First-principles data

Q: What does DFT-PBEsol give for Ba2Ca2BiTe2Br in I4/mmm?
A: The K<sub>0</sub> is 29 GPa.